First-principles data

crystal	symmetry	system	theory	κ_lat (a axis) [W m-1 K-1]	lattice thermal conductivity along the b axis [W m-1 K-1]	lattice thermal conductivity κ_l in the c direction [W m-1 K-1]
magnesium orthostannate	P4_122	evaluated at temperature T = 300 K	r²SCAN	17	17	18